[SevenNet-0+D3(BJ) (machine-learned potential)] AuInTe₂ (P1): arithmetic mean of the Voigt and Reuss shear moduli = 6.86 GPa, VRH-averaged elastic modulus E = 19.25 GPa, highest Gamma-point phonon wavenumber of the calculated cell = 161.1 cm^-1, ν (Hill average) = 0.403
[PBEsol] Zn₄TeS₃ (P6₃mc): elastic stiffness constant C33 = 134.4 GPa, elastic stiffness constant C44 = 25.60 GPa, highest Gamma-point phonon wavenumber of the calculated cell = 317.3 cm^-1, mixing enthalpy with respect to P63mc ZnS and P63mc ZnTe = 35.21 meV per atom, ν (Hill average) = 0.309, longitudinal wave velocity of the polycrystalline aggregate = 4.795 km/s
[MEAM (force field)] γ′-Co₃Al: mean atomic volume = 11.9 Å³ per atom
[LDA] tetragonal LaVO₄: heat of formation = -3.34 eV/atom
[MACE-MPA-0 (machine-learned potential)] Y2GaAl (Fm-3m) (remark: without LO-TO splitting): maximum zone-center phonon frequency (no LO-TO splitting) = 226 cm^-1
[r2SCAN+SOC] Pb3HgSe4 (P4/mmm): mean atomic volume = 28.0 Å³ per atom
[HSE06] Ag2Ga2S3Te (C2), -1.5% biaxial strain in the (001) plane: mean atomic volume = 23.5 Å³ per atom
[r2SCAN] TiWCoCu (Pmmm), ε_[001] = -1%, uniaxial: mean atomic volume = 13.1 Å³ per atom